Calculated properties

an O vacancy with added H near the interface of amorphous Al2O3 on β-Ga2O3(-201) (1.1 Å into the amorphous Al2O3 from interface 1) was studied in HSE (remark: one site in one model; shallow levels aren't counted; the passivant doesn't stay bonded at the defect; a nearby site is lower; a lower state of another sort isn't counted), where its stable charge with the Fermi level at the VBM of β-Ga2O3 equals 3 e and its stable charge with the Fermi level at the CBM of β-Ga2O3 equals 1 e.